[transition-state theory on r²SCAN+rVV10] amorphous Al2O3 with 7.2 OH per nm², reaction [C6H5N]H* + Mo(NMe2)4 → [C6H5N]Mo(NMe2)3* + HNMe2 (Mo(NMe2)4 = tetrakis(dimethylamido)molybdenum) at a full inhibitor layer of aniline (bound by aniline + OH* → C6H6N* + H2O; 4.5 per nm²), less one molecule per cell,, 1.11 nm² cell, gas at 10 Pa (remark: not checked against measurements; an unconfirmed saddle; its electronic state is in doubt; one patch of a glass that a learned potential made; the separated products may be too high; the slab has a lower form; with estimated vibrations): log10(r_net / s⁻¹) per site at 150 °C, competing reactions neglected = -25.8, log10(r_net / s⁻¹) per site at 250 °C, competing reactions neglected = -21.9, log10(r_net / s⁻¹) per site at 350 °C, competing reactions neglected = -19.2
[r²SCAN+rVV10] a 4-layer stack of BN in Ab Bc Ab Ba stacking, sites lettered from the bottom, anions in capitals (remark: not checked against measurements): average electrostatic potential at the atoms of layer 2 relative to those of layer 1 (layers numbered from the bottom) = 138.5 mV, areal density of electrons transferred upward from layer 1 to layer 2 = -3.29 ×10¹² cm⁻², average electrostatic potential at the atoms of layer 3 relative to those of layer 2 (layers numbered from the bottom) = -116.5 mV, areal density of electrons transferred upward from layer 2 to layer 3 = 3.22 ×10¹² cm⁻², average electrostatic potential at the atoms of layer 4 relative to those of layer 3 (layers numbered from the bottom) = -26.7 mV, areal density of electrons transferred upward from layer 3 to layer 4 = 0.14 ×10¹² cm⁻²
[PBEsol ΔSCF on r²SCAN+rVV10 geometries] Ru(0001), with a quarter layer of O in hcp hollows (2×2), Br atom (bonded to 3 Ru of the surface) of adsorbed atomic Br, coverage 0.99 per nm²: Br 3d5/2 core-level binding energy (CLBE, Fermi-level reference, aligned to one measured peak) = 69.22 eV
[r²SCAN] S at the Ir(111)/TiN(111) coincidence interface with N-terminated TiN, most stable interstitial site, one solute atom per 1.02 nm², matched at 16:13 surface cells, rotated by 13.9°, TiN strained by 0.8% and 0.8% (remark: not checked against measurements; an idealized interface, with no sites tried inside the TiN): segregation energy relative to a substitutional site in bulk Ir (negative = favorable segregation) = -2.53 eV